According to OFR2, Sc4Si3GeO14 (R-3m) (remark: doubtful: it includes the strain energy of another functional's geometry) has a formation energy referenced to the Fd-3m phases of Sc2Si2O7 and Sc2Ge2O7 of 1.824 meV/atom.